Computed values

Compound, Space group, Functional, Mean Pb-site bond distance (CN = 6) [Å]
Pb3 Se1 Te2, "C2/m, No. 12", r2SCAN, 3.210
Pb1 Se1 Sn1 Te1, "Cm, No. 8", PBEsol, 3.113
Pb2SeTe, Cm, r2SCAN, 3.191
Mo1 Pb1 S2 Se2, "Cm, No. 8", rev-vdW-DF2, 2.959
Sn2Pb3SSe4, Cm, r2SCAN, 3.069
Hf1 La2 O6 Pb1, "P21/c, No. 14", LDA, 2.495
Hf1 O6 Pb1 Sr2, "C2/m, No. 12", r2SCAN, 2.164
C2 Mg1 N4 Pb1, "C2/m, No. 12", PBE, 2.627
Pb4SSeTe2, C2/m, PBE, 3.169
O5 Pb1 W1, "Pm, No. 6", r2SCAN, 2.201
Pb7 Se6 Te1, "C2/m, No. 12", PBEsol, 3.077
C2 Ge4 Pb1 Si5, "Pm, No. 6", PBEsol, 2.941